1. (001)-oriented TaAs2 surface [#12], slab thickness = 20.2 Å: optB88-vdW (remark: doubtful: it includes the strain energy of another functional's geometry) E_surf 1.9 J m-2
2. (11-20)-oriented In2GaP3 surface [#156], slab thickness = 8.1 Å: PBE+D3 (remark: doubtful: it includes the strain energy of another functional's geometry) E_surf 0.8 J m-2
3. (010)-oriented InGa2AlP4 surface [#8], slab thickness = 5.9 Å: PBE+D3(BJ) (remark: doubtful: it includes the strain energy of another functional's geometry) E_surf 1.0 J m-2
4. (11-20)-oriented Si2CGe surface [#160], slab thickness = 5.3 Å: PBE+D3 (remark: doubtful: it includes the strain energy of another functional's geometry) E_surf 1.3 J m-2
5. (001)-oriented orthorhombic PtSi surface, slab thickness = 6.0 Å: PBEsol (remark: doubtful: it includes the strain energy of another functional's geometry) E_surf 1.8 J m-2
6. (10-10)-oriented wurtzite ZnO surface, slab thickness = 5.6 Å: RPBE+D3 (remark: doubtful: it includes the strain energy of another functional's geometry) E_surf 1.1 J m-2
7. (110)-oriented Li2PtGa surface [#216], slab thickness = 4.2 Å: PBE (remark: doubtful: it includes the strain energy of another functional's geometry) E_surf 0.8 J m-2
8. (010)-oriented Nb2O5 surface [#59], slab thickness = 6.5 Å: PBE E_surf 0.6 J m-2